At the r²SCAN+rVV10 level, the band of the O-H stretch of OH bonded to Si (2 modes per cell) at the reacting site before the step O-H* + Si(nPr)Cl3 → O-Si(nPr)Cl2* + HCl on SiO2 (amorphous, surface OH: 4.1 nm⁻²) (cell covering 1.5 square nanometres) (remark: such values missed their lab check in r2SCAN+rVV10; one small patch, and a learned potential made the glass) shows a harmonic wavenumber of the band's lowest mode of 3831 cm-1, a harmonic wavenumber of the band's highest mode of 3861 cm-1, a harmonic wavenumber (as seen by a field normal to the surface) of 3859 cm-1 and a harmonic wavenumber (as seen by a field parallel to the surface) of 3835 cm-1. At the HISS level, substitutional Y on the Hf site in HfO2 [#29] (μ_tot(q = 0) = 1 μB, μ_tot(q = -1) = 0 μB) (remark: the same atoms are lower as another defect; such values missed their lab check) shows a vertical emission energy if radiative (electron capture at charge 0) of 4.50 eV and a vertical photoionization energy (hole release from charge 0) of 2.47 eV. According to DFT (PBEsol), Ru substituting for Al at the (211) twin boundary in θ-CuAl2 (one solute atom per 0.74 nm²) (remark: not checked against measurements) has a segregation energy from a substitutional site in bulk CuAl2 (negative if bound) (most stable site) of -1.03 eV. At the DFT (PBEsol) level, wz-Al0.67Sc0.33N:Zn,Hf with 2.08% Zn and 2.08% Hf as percentages of all cation sites (relaxed lattice parameters and positions (zero stress), one Al30Sc16HfZnN48 SQS, no configurational averaging) (remark: the same calculation in r2SCAN+rVV10 missed its lab check) shows an optical permittivity perpendicular to c of 5.50 and an optical permittivity along c of 5.85. According to HSE06 on r²SCAN geometries, a Ga atom (bonded to 4 O; 3.77 Å from the defect) at an O vacancy (charge +2; the missing O was bonded to 3 In; nearest metals In at 1.9 Å, In at 2.3 Å, In at 2.4 Å, In at 3.1 Å and Ga at 3.2 Å) in a-In-Ga-O (cation ratio In:Ga = 1:1) (remark: such values missed their lab check; a learned potential made the glass; the sign means little, as η is near 1) has a quadrupole coupling C_Q of ⁷¹Ga of 9.0 MHz. According to optB88-vdW//rev-vdW-DF2, the SiI2(a) → SiI(a) + I(a) step on the C49-TiSi2(021) slab terminated by Si (bulk cell with a < c < b) (remark: not checked against measurements; an adsorbate has partly split) has a reaction energy (each species adsorbed separately) of -0.79 eV. At the ωB97X-D3(BJ) level, gaseous ZrCp⁺ (triplet, cation of: (cyclopentadienyl)zirconium) shows a zero-point energy of 2.288 eV. At the ωB97M-V/SMD//B3LYP-D4 level, hydrolysis of SiF3–OSi(OH)3 (a cluster mimicking SiO2) at the Si–O bond promoted by H2SO4(aq) (extra explicit H2O: 3, etchant: 1 mol/L, preassociated, mechanism: associative) (remark: this method missed its lab check) shows a gas-phase electronic part of the Gibbs energy barrier at 25 °C of 1.6 kJ/mol, a continuum solvation part of the Gibbs energy barrier at 25 °C of -24.0 kJ/mol, a zero-point part of the Gibbs energy barrier at 25 °C of 9.8 kJ/mol, a thermal enthalpy part of the Gibbs energy barrier at 25 °C of -1.6 kJ/mol and an entropic (-TΔS) part of the Gibbs energy barrier at 25 °C of 60.6 kJ/mol. At the HSE06 on r²SCAN geometries level, a Zn atom (bonded to 4 O; 3.65 Å from the defect) at interstitial H (charge +1; as a hydroxyl; nearest metals Zn at 2.5 Å, Zn at 2.5 Å, Zn at 2.5 Å, Zn at 2.6 Å and Zn at 2.7 Å) in a-In-Zn-O (cation ratio In:Zn = 1:3) (remark: such values missed their lab check; a learned potential made the glass) shows a quadrupole coupling C_Q of ⁶⁷Zn of -13.1 MHz. At the r²SCAN on r²SCAN+rVV10 geometries level, a C atom (bonded to 3 H and B; C-B 1.64 Å) of intact adsorbed BMe3 on Ru(0001), with a quarter layer of O in hcp hollows (2×2) (coverage 0.99 per nm²) shows a Bader charge of C (ground state) of -0.54 e, a Bader charge of C (with the core hole, counting its charge) of -1.31 e and an adsorbate's gain of Bader electrons with the core hole (which overstates the charge transfer) of 0.37. According to r2SCAN meta-GGA, the (110) surface of Pt [Fm-3m] (15.3 Å slab, with a stepped cut in a cell of 2.79 × 7.88 Å, for the Pt atom 1.12 Å below the outermost atom) (remark: a lower, probably false magnetic state was set aside) has a Bader charge of 0.00 e and a shortest Pt-Pt distance of 2.68 Å. At the optB88-vdW//r²SCAN+rVV10 level, HfI4 adsorbed on a full inhibitor layer of ethanol (bound by EtOH → C2H5O* + ½ H2; 4.7 per nm²), less one molecule per cell, on bare Cu(111) (1.48 nm² cell) (remark: not checked against measurements; the inhibitors move aside, over an unknown barrier) shows a molecular adsorption energy (negative if bound) of -3.22 eV. At the CCSD(T)//ωB97X-D3(BJ) level, the gas-phase dissociation TaCl2(NMe2) → TaCl2 + NMe2 (remark: not checked against measurements; a ground state's spin is unsure) shows a bond dissociation energy at 0 K of 4.09 eV. At the rev-vdW-DF2 level, the reaction tmeda* → CH3N(CH3)CH2CHN(CH3)CH3* + H* on Al/Co-terminated CoAl(110) (tmeda: tetramethylethylenediamine) (remark: not checked against measurements) shows a reaction energy (each species adsorbed separately) of -0.57 eV. According to scalar-relativistic PBE0, an isolated neutral Ne–Ca atom pair (lowest-energy state found, with respect to the isolated atoms) (remark: not checked against measurements) has an interaction energy (1.5 Å apart) of 6.779 eV, an interaction energy (1.6 Å apart) of 4.447 eV, an interaction energy (1.8 Å apart) of 1.967 eV, an interaction energy (2 Å apart) of 0.956 eV, an interaction energy (2.2 Å apart) of 0.538 eV and an interaction energy (2.4 Å apart) of 0.345 eV. According to r²SCAN + T-matrix and Boltzmann transport, substitutional Si on the Be site in wurtzite BeO (BTE-RTA at 300 K, neutral defect density of 1e20 cm^-3) (remark: this method missed its lab check) has a phonon frequency (below which 50% of the heat is carried) of 10 THz and a phonon mean free path (below which 50% of the heat is carried) of 30 nm.